First-principles data

When Co2HfGe2 (I4/mmm) is calculated with DFT-r2SCAN, the formation enthalpy is -0.4 eV/atom. When rhombohedral Li7VO6 (R3) is calculated with DFT-PBEsol, the formation enthalpy is -2.1 eV/atom. We ran GAM on trigonal In4B2P3As3 (P3m1) and found that its formation enthalpy is 0.3 eV/atom. We ran DFT-HSE06 on monoclinic cobalt phosphosulfide (P2_1/c) and found that its formation enthalpy is -0.6 eV/atom. We ran DFT-PBEsol on orthorhombic Ti2W3Sn (Cmmm) and found that its formation enthalpy is 0.2 eV/atom. We ran DFT-HSE06 on hexagonal BaHSeI (P6_3mc) and found that its formation enthalpy is -1.4 eV/atom. When tetragonal TaV2Mo3 (I4/mmm) is calculated with optB88-vdW (remark: doubtful: it includes the strain energy of another functional's geometry), the formation enthalpy is -0.1 eV/atom. We ran MACE-MPA-0 (machine-learned potential) on tetragonal Au2Bi2ZrO4Se2 (I4/mmm) (remark: doubtful: it includes the strain energy of another functional's geometry) and found that its formation enthalpy is -1.3 eV/atom. We ran DFT-HSE06 on monoclinic Y2Mn2Ga2Ge (C2/m) (remark: doubtful: it includes the strain energy of another functional's geometry) and found that its formation enthalpy is 0.2 eV/atom. When K2CuAuC4 (P4/mmm) is calculated with DFT-PBEsol, the formation enthalpy is 0.3 eV/atom. We ran DFT (LDA) on AuSnSb (F-43m) and found that its formation enthalpy is -0.1 eV/atom. We ran MS-PBEl on tetragonal Y2Co5P2 (P4/mmm) (remark: doubtful: it includes the strain energy of another functional's geometry) and found that its formation enthalpy is -0.5 eV/atom. We ran SG4 on rhombohedral ordered Cs1.5K1.5Sb (R-3m) and found that its formation enthalpy is -0.2 eV/atom. We ran PET-OMat-S (machine-learned potential) on Ca5Ga4Sn (P4/mmm) (remark: doubtful: it relaxed to a cell whose proportions differ from the given one's by over 8%) and found that its formation enthalpy is -0.5 eV/atom. We ran DFT-r2SCAN on half-Heusler TiPdGe and found that its formation enthalpy is -0.7 eV/atom. We ran DFT-PBEsol on tetragonal VTaCoSi2 (I-4m2) and found that its formation enthalpy is 0.0 eV/atom.